DFT results

Crystal & Case & Theory & Remark & Result \\
\hline
gas-phase reaction AgEt → Ag + Et & - & ωB97M-V//PBE0-D3(BJ) & - & bond dissociation enthalpy, ΔH_298 161.3 kJ/mol; reaction Gibbs free energy at 298 K and 1 bar 122 kJ/mol; reaction Gibbs free energy at 500 K and 1 bar 95 kJ/mol; reaction Gibbs free energy at 700 K and 1 bar 69 kJ/mol \\
H_i in a-In-Ga-Zn-O (In:Ga:Zn = 1:2:1) & 171-atom supercell, sample 8 & HSE06 + transition-state theory with r2SCAN prefactors & a learned potential made the glass; the activation energy is too high, to judge by measurements & activation energy E$_a$ for diffusion of the defect with charge +1 between 100 and 400 °C 1.67 eV; log10 of the pre-exponential factor of the diffusion coefficient in cm²/s, q = +1, from 100 to 400 °C -0.8 \\